HISS gives a V_As+2F defect near the interface of Al2O3 on GaAs(001) with an As-terminated surface (d = 0.7 Å into GaAs, interface 1: upper As-term. GaAs(001)/Al2O3) (remark: one site in one model; a metastable level in HSE06; includes a wider rearrangement of the stack; the defect moves or rebonds away from this site; the same calculation in HSE06 missed its lab check) a transition level above valence band of GaAs (+1/0) of 1.32 eV.